First-principles data

Task: estimate the r²SCAN+rVV10 result for an O atom (in C12H15HfO; bonded to H and Hf; accepting 2 H bonds from O) of the adsorbed product of the step O-Hf(MeCp)2(OMe)* + H2O + H2O → O-Hf(MeCp)2(OH)* + MeOH + H2O (earlier: Hf(MeCp)2Me(OMe) binds at O-H and loses Me as CH4) on SiO2(101) (α-cristobalite, single SiOH: 4.9 nm⁻²) (coverage 0.61 per nm²) (remark: the product may have lower forms).
Answer: d_O-H 0.96 Å, d_O-Hf 2.04 Å, shortest H···acceptor distance among hydrogen bonds accepted from O 1.74 Å and vertical position with respect to the top non-H surface atom prior to adsorption 1.4 Å